Calculated properties

| formula | symmetry | method | result |
|---|---|---|---|
| Ni2Cu3Al3 | P-6m2 | DFT-PBE | lattice constant a 4.050 angstrom; c-axis lattice parameter 7.501 angstrom; density ρ 6.063 g/cc; average distance from each atom to its closest neighbor 2.397 angstrom |
| FeCoCuPb | No. 216 | DFT-PBE | mean Fermi velocity ⟨v_F⟩ 4.203 10⁵ m/s; highest spin magnetic moment among all atomic sites 2.841 μB |